## Ca2CdZnZr2Ti2O12 in P4_2, substrate: Si(001)
MS2 results
lattice mismatch strain with Si(001) at the best simple match: 0.6 %
lattice mismatch strain on Si(001) (best symmetry-preserving match): 0.6 %
lattice mismatch strain with Si(001) for the best simple match that retains symmetry: 0.6 %
minimum coincidence cell area A_min on Si(001) (misfit ≤ 2%): 59 Å²